CaScLi2Ga2 (P-3m1), +4.5% biaxial strain in the (0001) plane, other dimensions held by r2SCAN -> calculated E_gap 0.00 eV
BaAg₂SiSe₄ (I4̄2m) by HSE06 -> calculated E_gap 1.25 eV [expt.: band gap = 1.83 eV (tetragonal)]
Mg₂SnSiN₄ (I4̄2m), ε_[100] = -3%, uniaxial by PBEsol -> calculated E_gap 1.32 eV
intermetallic Ta₂W₂Mo (C2/m) by HSE06 -> calculated E_gap 0.00 eV
α-As₂Se₃ by r²SCAN+D3(BJ) -> calculated E_gap 1.54 eV [expt.: band gap = 2.1 eV (crystalline)]
CuLuSe₂ (copper lutetium selenide) (P3m1), same cell size and shape as CuGaSe₂ by rev-vdW-DF2 -> calculated E_gap 0.58 eV
InGaPSb (P222₁) by revPBE0 -> calculated E_gap 1.07 eV
YSc₂InN₄ (yttrium scandium indium nitride) (Cmmm), -0.5% equibiaxial strain in (001) by HSE06 -> calculated E_gap 1.80 eV